Calculated properties

DFT (PBE) predicts that a Zr substitutional (Zr_Ta) in bcc Ta (1 in 32) (remark: doubtful: it includes the strain energy of another functional's geometry) has a substitution energy of 0.59 eV. PET-OMAD-S+D3(BJ) (machine-learned potential) predicts that a Ga-for-Ge substitution (Ga_Ge) in tetragonal GeO4Si (space group P-42_1m) (1 in 4) has a substitution energy of 1.37 eV.